- PdSnSe$_4$ (space group #10): rVV10 K$_0$ 50 GPa
- ordered SrSe$_{0.75}$Te$_{0.25}$ (space group #47): r2SCAN ΔE$_f$ -2.27 eV atom⁻¹
- ScGaAl, (001) film, about 8 Å thick (on the ordered crystal's own axes), with In for the outermost Ga: HSE06 E$_{vac}$ − E$_F$ 3.63 eV
- Al$_5$PAs$_2$Sb$_2$ (space group #160), neutral antimony-on-phosphorus antisite ($\mathrm{Sb_{P}}$), 70-atom supercell, referenced to the pure elements: LDA (remark: doubtful: it includes the strain energy of another functional's geometry) E$_f$ 0.41 eV
- KPrS$_2$ (space group #166), (11$\bar{2}$0) surface plane, 4.1 Å thick layer: MS0 largest on-site spin moment 1.923 μ_B
- Sc$_5$Co$_2$Te (space group #69): r2SCAN electronic DOS in a window of about ±0.4 eV centered on the Fermi energy 0.875 states/eV per atom
- La14InAl (space group P4/mmm), neutral Al interstitial, 32-atom cell, from the pure elements: PBEsol E$_f$ -0.04 eV
- LiScI4 (space group C2/m), sheet, 1 layer: rVV10 (remark: doubtful) m$_h$* (harmonic average over directions) 0.701 mₑ
- Li2NbVSe4 (space group P-6m2), Na substituting for Li, 1 in 8: HSE06 theoretical widest gap in the density of states around E$_F$ 0.485 eV, theoretical gap between the highest occupied and lowest unoccupied levels 0.485 eV
- Fe$_2$Hf$_3$Si$_4$ (space group #12), neutral iron vacancy ($\mathrm{V_{Fe}}$), supercell of 36 atoms: r2SCAN electronic DOS in a window of about ±0.4 eV centered on the Fermi energy 0.469 states/eV per atom
- CoNi2Al2 (space group R-3m), (10-11) surface, 9.1 Å film: r²SCAN+rVV10 E$_{vac}$ − E$_F$ 4.38 eV
- Ir$_3$RhSi$_4$ (space group #6), germanium at the silicon position ($\mathrm{Ge_{Si}}$) (site 3 of 4), 1 of 16 replaced: HSE06 electronic DOS in a window of about ±0.4 eV centered on the Fermi energy 0.189 states/eV per atom
- Ca$_2$PdH$_4$ (space group #139): vdW-DF-cx m$_e$* 0.24 mₑ
- La$_2$ZnAg$_7$ (space group #38): r2SCAN volume per atom 22.3 Å^3/atom
- LaCoNiP$_2$, (100)-oriented film, about 8 Å thick, with scandium in place of the outermost lanthanum: PBEsol E$_{vac}$ − E$_F$ 4.61 eV
- GaAlO2 (space group R-3m), N substituting for O, 1 in 14: LDA (remark: doubtful: it includes the strain energy of another functional's geometry) substitutional energy 4.41 eV